With DFT (r2SCAN), we obtain for Si substituting for Co at the Σ9 (221)[1-10] symmetric tilt grain boundary in fluorite CoSi2 (substituting on the most compressed Co site, one antisite atom per 1.27 nm²) (remark: not checked against measurements) a segregation energy from a substitutional site in bulk CoSi2 (negative if bound) of 0.42 eV.